HSE run on BaAsO3 (Fm-3m) (remark: without LO-TO splitting) finished: highest Γ-point phonon frequency = 630 cm^-1